Compound & Space group & System & Method & Remark & Defect formation energy [eV] \\
\hline
MgLa4Zn & P4/mmm & neutral Mg vacancy, 24-atom cell, from the pure elements & DFT (LDA) & doubtful: it includes the strain energy of another functional's geometry & 1.34 \\
C3N4Zr8 & C2/m, monoclinic & V_Zr⁰ (next to 3 C and 3 N), pure-element reservoirs, 30-atom supercell & PET-OMAD-S (machine-learned potential) & - & 6.98 \\
Ag11CaZn & P-1, triclinic & Zn_Ag⁰ (next to 12 Ag, 1 Ca and 1 Zn), pure-element reservoirs, 26-atom supercell & DFT-PBEsol & - & 0.02 \\
FePd6Al & P4/mmm & neutral Al-on-Fe antisite, 32-atom cell, from the pure elements & MACE-MPA-0 (machine-learned potential) & - & -2.04 \\